DFT results

With DFT-r2SCAN, we obtain for the (210) surface plane of B20 ReSi a vacuum work function of 4.87 eV.

Calculations on the (11-20) surface of HfSn2 [P6222] with DFT-r2SCAN yield a vacuum work function of 4.06 eV.

With DFT-r2SCAN, we obtain for the (015) surface plane of NbW2B4 [Immm, no. 71] a vacuum work function of 4.55 eV.

Calculations on the (105) surface plane of La5Sb4Te [Immm, no. 71] with r2SCAN+rVV10 yield a vacuum work function of 3.41 eV.

With DFT-r2SCAN, we obtain for the (116) surface plane of Ti4GaSi7 [I-4m2, no. 119] a vacuum work function of 4.40 eV.

Calculations on the (118) surface of ScPd7Si2 [I4/mmm] with DFT-r2SCAN yield a vacuum work function of 4.69 eV.

With DFT-r2SCAN, we obtain for the (112) surface plane of MnNiAl2 [I4/mmm, no. 139] a vacuum work function of 4.49 eV.

Calculations on the (112) surface plane of VCr2C [Cmcm, no. 63] (spin-paired calculation) with DFT-r2SCAN yield a vacuum work function of 4.54 eV.

Calculations on the (101) surface plane of β1-PdZn with r2SCAN+rVV10 yield a vacuum work function of 4.82 eV.

With DFT-r2SCAN, we obtain for the (100) surface plane of Sc2GeS [I41/amd, no. 141] a vacuum work function of 4.02 eV.

With DFT-r2SCAN, we obtain for the (100) surface plane of Mg3Cu3Ga8 [Immm, no. 71] a vacuum work function of 4.33 eV.

Calculations on the (30-31) surface plane of CaAgGe [P-62m, no. 189] with DFT-r2SCAN yield a vacuum work function of 3.40 eV.

With DFT-r2SCAN, we obtain for the (11-20) surface plane of LiPd [P-6m2, no. 187] a vacuum work function of 3.49 eV.

With DFT-r2SCAN, we obtain for the (01-12) surface of SnV6O12 [R-3] a vacuum work function of 5.01 eV.

Calculations on the (331) surface plane of beta-La with r2SCAN+rVV10 yield a vacuum work function of 3.02 eV. In experiments on La (P63/mmc), the work function is 3.3 eV (value at 0 K).

Calculations on the (312) surface of Ti2Si [I4/mcm] with DFT (LDA) yield a vacuum work function of 4.15 eV.